Task: estimate the HSE06 hybrid DFT result for a (10$\bar{1}$1)-oriented intermetallic YTi$_{6}$Sn$_{4}$ surface (space group R$\bar{3}$m, No. 166) (14.5 Å film).
Answer: density of states within about 0.2 eV of the Fermi level 0.690 states/eV per atom